According to HSE06 hybrid DFT, a (110)-oriented surface of Cu2 Hf1 Ti3 (P4mm, #99) (slab thickness = 8.4 Å) has a calculated band gap of 0.00 eV.

According to SevenNet-0 (machine-learned potential), a (100)-oriented surface of Gd1 O4 Sr2 (Pbam, #55) (slab thickness = 12.2 Å) has a surface energy σ of 0.96 J m-2.

At the r2SCAN meta-GGA level, the (010) surface of ScSbTe3 (Pnma) (6.3 Å film) shows a mean NN distance of 2.746 angstrom, a separation of the film's two opposite outermost atomic planes of 4.788 angstrom and a minimum atomic pair distance r_min of 2.638 angstrom.

According to LC-ωPBE, neutral antisite P on the Sb sublattice (site 2 of 2) in As1 In4 P2 Sb1 (Cm, #8) (32-atom simulation cell) has a calculated largest spacing between adjacent energy levels near the Fermi level of 4.746 eV and a calculated HOMO-LUMO gap of 4.746 eV.

According to vdW-DF-cx, Al4 Ga1 In1 P2 Sb4 (Cm, #8) has a directionally averaged hole effective mass (harmonic mean) of 0.162 m_e.

At the HSE06 hybrid DFT level, the (11-20) surface of CsClF6 (R-3m) (5.7 Å film) shows a calculated band gap of 4.53 eV.

At the HSE06 hybrid DFT level, Ag1 Ni5 Rh3 (Fmm2, #42) shows a magnetic moment per atom of 0.86 μB per atom.

According to optPBE-vdW, neutral antisite Mg on the Au sublattice in Au2 Mg1 O4 (C2/c, #15) (28-atom simulation cell) (remark: doubtful: the moment doesn't fit the electron count, so bands are partly filled on this k-mesh) has a calculated largest spacing between adjacent energy levels near the Fermi level of 1.658 eV and a calculated HOMO-LUMO gap of 0.000 eV.

According to HISS, Hf1 Ni1 Si3 (Cmmm, #65) has a N(E) within ~0.2 eV of EF of 0.153 states/eV per atom.

At the HSE06 hybrid DFT level, the (010) surface of KAuCdS2 (P2/c) (5.3 Å film) shows a surface energy σ of 0.47 J m-2.

According to MS0, Ni2 Y1 Zn4 (I4/mmm, #139) (remark: doubtful: it includes the strain energy of another functional's geometry) has a ΔHf of -0.29 eV per atom.

At the rev-vdW-DF2 level, Cd1 I6 Pb2 (P-31m, #162) (remark: doubtful) shows a me* of 0.46 m_e.